Crystal; Space group; System; Method; Median mean free path of heat-carrying phonons [nm]; Median group velocity of heat-carrying phonons [km s⁻¹]; Thermal-conductivity-weighted median phonon lifetime [ps]
SmPS; Pnma, no. 62; calculated at 600 K; r2SCAN meta-GGA; 17; 2.6; 6.2
Ca4As2Te; Fd-3m, no. 227; calculated at 600 K; r²SCAN+rVV10; 12; 1.9; 6.2
CrSnO(BO3); Pnma, no. 62; calculated at 300 K; r²SCAN+U; 120; 3.2; 35
Ti2Pd2GaBi; I-42d, no. 122; calculated at 300 K; r2SCAN meta-GGA; 120; 2.3; 50
Cu2HgSnSeS3; Cm, no. 8; calculated at 300 K; r2SCAN meta-GGA; 78; 1.8; 36
Ca2TiSnSi2O10; P-1, no. 2; calculated at 300 K; r2SCAN meta-GGA; 6.8; 3.3; 2.0
AgGa5Se4S4; P-42m, no. 111; calculated at 600 K; r2SCAN meta-GGA; 12; 1.7; 6.7
clathrate-I Si; -; calculated at 300 K; r2SCAN meta-GGA; 860; 4.5; 160
Cu3PSe4; Pmn21; at 300 K; r2SCAN meta-GGA; 110; 2.2; 42
gamma-TaON; -; calculated at 600 K; r2SCAN meta-GGA; 18; 2.8; 5.2
BaCo3O6; C2/m, no. 12; calculated at 600 K; r²SCAN+U; 12; 4.2; 2.7
Ca3Mg2Cu2As4; P-3m1, no. 164; calculated at 600 K; r2SCAN meta-GGA; 10; 2.7; 3.3
Zn2InSbO6; R3; at 300 K; r2SCAN meta-GGA; 41; 3.0; 12
Ca2MgBi2; Cmc21, no. 36; calculated at 300 K; r²SCAN+rVV10; 26; 1.6; 14
Li16Ta2ON8; R-3; at 600 K; r2SCAN meta-GGA; 12; 4.2; 2.5
α-AlH3; -; calculated at 300 K; r2SCAN meta-GGA; 96; 5.3; 20
MnFeSbO6; P42nm, no. 102; calculated at 300 K; r²SCAN+U; 88; 4.1; 19
Ba3GeO; Pnma, no. 62; calculated at 300 K; r²SCAN+rVV10; 9.3; 1.7; 6.4
YSF; R-3m, no. 166; calculated at 300 K; r2SCAN meta-GGA; 27; 2.9; 7.9
CuFe5O8; F-43m; at 300 K; r²SCAN+U; 95; 3.3; 25
La5O2NS4; C2/m, no. 12; calculated at 600 K; r2SCAN meta-GGA; 17; 2.5; 6.3
ordered WTe1.5Se0.5; Pm, no. 6; calculated at 300 K; r²SCAN+rVV10; 65; 2.1; 23
Mg2NiO3; C2/m, no. 12; calculated at 300 K; r²SCAN+U; 87; 5.0; 16
CaNiP2O7; P-1, no. 2; calculated at 600 K; r²SCAN+U; 7.1; 3.3; 2.0
Ag2MnSnTe4; I-42m, no. 121; calculated at 300 K; r²SCAN+rVV10; 27; 1.4; 15
Ba3LaInS6; R-3c, no. 167; calculated at 300 K; r²SCAN+rVV10; 34; 2.3; 13
Sr3Ga3SbSi2O14; P321; at 300 K; r2SCAN meta-GGA; 11; 2.5; 4.1
AlNbO4; P2/c, no. 13; calculated at 300 K; r2SCAN meta-GGA; 29; 3.9; 6.2
zircon-type SmAsO4; -; calculated at 300 K; r2SCAN meta-GGA; 47; 3.1; 14
SrAg6O4; Pnna, no. 52; calculated at 300 K; r2SCAN meta-GGA; 6.0; 1.2; 5.0
half-Heusler TiRhSb; F-43m, no. 216; calculated at 300 K; r2SCAN meta-GGA; 110; 2.7; 31
NiRhAsO6; P-31c, no. 163; calculated at 600 K; r²SCAN+U; 21; 3.5; 5.4